- cubic LiYPdSi (space group F-43m): DFT-HSE06 theoretical bandgap 0.7 eV
- orthorhombic BaLa2O4 (space group Cmcm): mTASK theoretical bandgap 4.4 eV
- La2Pt4ZnAg3 (space group C222), +2% biaxial strain in the (100) plane, other dimensions held: DFT-PBEsol theoretical bandgap 0.0 eV
- tetragonal Li2TlAlSe4 (space group I-4), biaxially strained by -3% in the (001) plane: MN15-L theoretical bandgap 2.1 eV
- Ba2YPdO6 (space group Fm-3m): DFT-PBEsol theoretical bandgap 0.0 eV
- Cd4SnS5 (space group Imm2): DFT-r2SCAN theoretical bandgap 1.6 eV
- tetragonal CaGa3Al (space group I4mm), under 2 GPa pressure: r2SCAN+D4 theoretical bandgap 0.0 eV
- Ge3SeTe2 (space group C2/c): DFT-HSE06 theoretical bandgap 0.5 eV
- tetragonal K4GaBr5 (space group I4), biaxially strained by +2% in the (001) plane: DFT-r2SCAN theoretical bandgap 3.9 eV
- trigonal ordered Hg0.25Zn0.75S0.25Te0.75 (space group P3m1), biaxially strained by +2.4% in the (10-10) plane: DFT-PBEsol theoretical bandgap 0.0 eV
- orthorhombic Pb2Ge3C (space group Imm2), in the Sn2Ge3C lattice: MS-PBEl theoretical bandgap 0.0 eV
- monoclinic Rb2AgTlI4 (space group P2/m), in the Rb2KTlI4 lattice: DFT-PBEsol theoretical bandgap 2.7 eV
- MgCd4O5 (space group I-4): DFT-PBEsol theoretical bandgap 0.2 eV
- tetragonal ordered GaAs0.8Sb0.2 (space group I-4m2): HSEsol theoretical bandgap 0.9 eV
- monoclinic CsAuSe3 (space group C2/c), applied [001]–[010] shear of +3.6%: HLE17 theoretical bandgap 1.2 eV
- Hf4N (space group Cmmm): HSE12s theoretical bandgap 0.0 eV
- Zr3HfAl8 (space group P3m1): DFT-HSE06 theoretical bandgap 0.0 eV
- Zr2TaRu6In3 (space group Cmmm): DFT-HSE06 theoretical bandgap 0.0 eV
- trigonal ordered Mg0.25Cd0.75S0.5Te0.5 (space group P3m1): DFT-r2SCAN theoretical bandgap 0.6 eV
- orthorhombic W2Nb2CN3 (space group Amm2): DFT-PBEsol theoretical bandgap 0.0 eV
- Mg2RhAl3 (space group R-3m): DFT-r2SCAN theoretical bandgap 0.0 eV
- TaCr2 (space group Fd-3m), -1% uniaxial strain along [111]: BEEF-vdW theoretical bandgap 0.0 eV
- rhombohedral NbNi3Si4 (space group R3): TM theoretical bandgap 0.0 eV
- tetragonal K2MgSnTe4 (space group I-42m): DFT-PBEsol theoretical bandgap 0.8 eV
- trigonal ordered In0.25Ga0.75P0.75Sb0.25 (space group P3m1), under 3 GPa pressure: PBE0 theoretical bandgap 1.0 eV
- SrGa4O7 (space group C2/c), +1.5% uniaxial strain along [010], other dimensions held: SCAN0 theoretical bandgap 5.3 eV
- hexagonal SiSe2 (space group P6322): rev-vdW-DF2 theoretical bandgap 0.0 eV; vs lab value: SiSe2 (phase not stated): band gap = 2.4 eV
- TiSiO4 (space group Cmmm), +3% shear strain between [010] and [001]: WC theoretical bandgap 1.0 eV
- monoclinic Na2Ga2O2SSe (space group Pm), biaxially strained by +1% in the (001) plane: GW (G0W0 from PBE) theoretical bandgap 4.0 eV
- monoclinic Nb3Si5As (space group C2): DFT-HSE06 theoretical bandgap 0.0 eV
- tetragonal CaMgS2 (space group P4/mmm), biaxially strained by +3.6% in the (001) plane: LC-ωPBE theoretical bandgap 8.0 eV
- monoclinic ordered GaAs0.25P0.75 (space group Cm): DFT-PBEsol theoretical bandgap 1.1 eV; vs lab value: GaAs0.25P0.75 (alloy, F-43m): band gap = 2.12 eV (300 K, indirect, single-crystal epitaxial film, optical measurement)